DFT results

Calculations on a Ga-for-Zn substitution (site 2 of 2) in rhombohedral MgBe₂Zn₂S₅ (space group R3m, #160) (substituted fraction x = 1/6) with PBEsol (remark: doubtful: the moment doesn't fit the electron count, so bands are partly filled on this k-mesh) yield a total magnetic moment per cell of 0.875 Bohr magnetons and a maximum site-projected spin moment of 0.200 Bohr magnetons. Calculations on rhombohedral In₅NP₂Sb₂ (space group R3m, #160) with r2SCAN yield a DOS near E_F (about ±0.2 eV) of 0.092 states/eV per atom. With HSE06, we obtain for Pb substituting for In (site 3 of 3) in ScIn3Al4N8 (space group P3m1) (1 in 9) (remark: doubtful: it includes the strain energy of another functional's geometry) a substitutional energy of 2.77 eV. With PET-OMat-S (machine-learned potential), we obtain for a neutral vacancy on the S sublattice in triclinic ZnIn₂SSe₃ (space group P1, #1) (35-atom cell, μ_i = μ_i(pure element)) a defect formation enthalpy ΔH_f of 1.87 eV. Calculations on I substituting for Br (site 1 of 3) in CsInBr3 (space group P-1) (1 in 18) with B1WC yield a calculated maximum bandgap in the neighbourhood of the Fermi energy of 3.662 eV and a calculated electronic gap between occupied and empty levels of 3.662 eV. Calculations on the (11-20) surface plane of rhombohedral CoPdGe₂Si₂ (space group R3m, #160) (d_slab = 4.0 Å) with r2SCAN yield an average nearest-neighbour interatomic distance of 2.353 angstrom, an extent of the slab's atomic coordinates along the surface normal of 2.196 angstrom and a minimum interatomic distance of 2.243 angstrom. With PBEsol, we obtain for a neutral vacancy on the Pd sublattice in hexagonal Co₂Pd (space group P-62m, #189) (36-atom host supercell, Pd-rich regime) a defect formation enthalpy ΔH_f of 1.78 eV. With PBEsol+DMFT, we obtain for V substituting for Ti in Y2TiInN (space group P4/mmm) (25% V) a max. long-lived d moment (PM state) of 2.278 Bohr magnetons and a largest equal-time local magnetic moment of any d shell of 2.710 Bohr magnetons.